The point defect Te$_{\mathrm{S}}$ (q = 0) (site 4 of 4) in a sheet of MoW$_2$S$_4$Te$_2$ (27-atom simulation cell) was studied in DFT (LDA) (remark: doubtful), where its electron affinity (EA) equals 3.62 eV.
The (1 1 0) face of ordered PdIn$_{0.75}$Al$_{0.25}$ (space group P4/mmm, #123) (film 6.6 angstroms in thickness) was studied in DFT-HSE06 (remark: doubtful: it includes the strain energy of another functional's geometry), where its surface formation energy equals 1.02 J m-2.
The (1 0 0) face of Au$_3$Zr (space group Pmmn, #59) (film 4.8 angstroms in thickness) was studied in DFT-r2SCAN, where its vacuum work function equals 4.52 eV.
Within SG4, In3GaBP2As3 (space group C2) (remark: doubtful: it includes the strain energy of another functional's geometry) is found to have a mixing energy relative to In$_3$Ga$_2$P$_2$As$_3$ and In$_3$B$_2$P$_2$As$_3$ in the Imm2 structure of -15.54 meV/atom.
Within DFT-r2SCAN, the point defect S$_{\mathrm{Se}}$ in CuSrSeF (space group P4/nmm, #129) (1 out of 8) is found to have a lattice constant a of 4.039 Å, a lattice parameter c of 8.815 Å, an average bond length at the dopant site (4 nearest neighbors) of 2.382 Å and a ΔV/V (per-atom volumes) of -0.874 %.
Within DFT-PBEsol, the (11$\bar{2}$0) face of Pt$_2$Fe (space group P6$_3$/mmc, #194) (film 8.6 angstroms in thickness) is found to have a density of states N(E) averaged over approximately E$_F$ ± 0.2 eV of 0.923 states/eV per atom and a highest spin moment of any atom of 3.251 Bohr magnetons.
The point defect V$_{\mathrm{Sn}}$ (q = 0) in a sheet of SnCu$_2$Cl$_6$ (36-atom simulation cell) was studied in DFT-PBEsol, where its vacuum work function equals 6.17 eV.
The (0 0 1) face of NiTiP (space group Pnma, #62) (film 13.7 angstroms in thickness) was studied in WC (remark: doubtful: it includes the strain energy of another functional's geometry), where its surface formation energy equals 2.63 J m-2.
Within HISS, the (101) surface of Hf5Ru4Co (space group P4/mmm) (9.4 Å film) (remark: doubtful: it includes the strain energy of another functional's geometry) is found to have a surface formation energy of 2.92 J m-2.
Within DFT-PBEsol, a neutral Pt-on-Rh antisite in CdPtRh2O6 (space group Cmmm) (30-atom cell, from the pure elements) is found to have a formation energy of 0.49 eV.
Within DFT-HSE06, the (1 0 0) face of ZnO (space group I4/m, #87) (film 8.2 angstroms in thickness) is found to have a mean nearest-neighbour distance of 1.906 Å, a slab thickness between the outermost nuclei of 7.370 Å and a shortest interatomic distance d$_{min}$ of 1.884 Å.
The (11$\bar{2}$0) face of ordered Cd$_{0.8}$Zn$_{0.2}$Se (space group R3m, #160) (film 6.3 angstroms in thickness) was studied in optPBE-vdW, where its valence band maximum below the vacuum level equals 5.81 eV.
Within r²SCAN+rVV10, the (1 0 0) face of AuY$_2$Si$_2$ (space group P4/mbm, #127) (film 6.8 angstroms in thickness) is found to have a vacuum work function of 3.18 eV.
Within optB88-vdW, the point defect Zn$_{\mathrm{Pt}}$ in PtLa$_4$ (space group I4/m, #87) (1 out of 5) (remark: doubtful: it includes the strain energy of another functional's geometry) is found to have a substitution energy E$_{sub}$ of 1.53 eV.
The (0 1 0) face of ordered W$_{0.5}$Mo$_{0.5}$ (space group Amm2, #38) (film 8.9 angstroms in thickness) was studied in PET-OMat-S (machine-learned potential), where its surface formation energy equals 3.00 J m-2.
Within DFT-r2SCAN, NiCo$_3$Fe$_3$ (space group Fmm2, #42) is found to have an atomic volume of 11.2 Å^3/atom.